First-principles data

- Y-Ti-Fe compound YTi2Fe3 (P4/mmm): DFT-PBEsol heat of formation -0.18 eV per atom